{"formula": "Cu₂CdSiS₂Se₂", "sg": "Fmm2, #42", "case": "at 1 GPa", "xc": "HSE06", "theoretical minimum vertical band gap [eV]": 1.936}